| Formula | Case | Method | Remark | IR intensity per cell with the field normal to the surface [km/mol] |
|---|---|---|---|---|
| α-cristobalite SiO2(101) slab bearing 4.9 single silanols (≡Si-OH) per square nanometer of surface | band of the bend of OH bonded to Si (mixed with the Si-O stretch of OH bonded to Si; 2 modes per cell) at the reacting site after the step O-H* + SiH3(NiPr2) → O-SiH3* + HNiPr2, cell area 1.6 nm² | rev-vdW-DF2 | not checked against measurements; another conformer than in r2SCAN+rVV10; the product may have lower forms | 140 |